Simulation summary

At the r²SCAN level, niobium-site bismuth in rhombohedral Hf₃NbN₄ (R3̄m) (site fraction 1/4) shows a substitution energy of 6.6 eV.
According to PBEsol, boron-site gallium in tetragonal LaMn₂BSi₂ (P4/mmm) (site fraction 1/4) has a substitution energy of 2.2 eV.
According to MACE-MPA-0+D3(BJ) (machine-learned potential), mercury-site aluminum in orthorhombic Cd₂Hg₂ZnS₅ (F222) (site fraction 1/6) has a substitution energy of -1.9 eV.
According to r²SCAN, barium-site potassium in cubic BaYB₁₂ (Fm3̄m) (site fraction 1/4) has a substitution energy of 1.6 eV.
According to PBEsol, vanadium-site niobium in monoclinic ScAgV₂O₇ (C2) (site fraction 1/6) has a substitution energy of -0.6 eV.
At the optPBE-vdW level, iridium-site zinc (4-fold site) in tetragonal Mg₂Ir₅CuB₂ (P4/mbm) (site fraction 1/20) (remark: doubtful) shows a substitution energy of 0.8 eV.
At the r²SCAN+SOC level, niobium-site tungsten in monoclinic Ta₆Nb₂CN₃ (P2/m) (site fraction 1/4) (remark: doubtful: it includes the strain energy of another functional's geometry) shows a substitution energy of 1.4 eV.
According to PBEsol, palladium-site nickel in tetragonal ZrPdAl₅ (P4/mmm) (site fraction 1/4) has a substitution energy of 0.3 eV.
According to PBEsol, iron-site cobalt (site 2 of 2) in triclinic LiFeO₃ (P1) (site fraction 1/6) (remark: not the ground state) has a substitution energy of 1.5 eV.
According to r²SCAN+rVV10, As substituting for Se in Pb4SSeTe2 (R-3m) (1 in 4) (remark: doubtful) has a substitution energy of 1.6 eV.
According to HSE06, C substituting for Ge (site 4 of 4) in SnGe2Te3 (Cm) (1 in 12) (remark: doubtful: it includes the strain energy of another functional's geometry) has a substitution energy of 4.4 eV.
According to r²SCAN, titanium-site zirconium in tetragonal Hf₂TiO₆ (P4₂/mnm) (site fraction 1/4) has a substitution energy of -1.1 eV.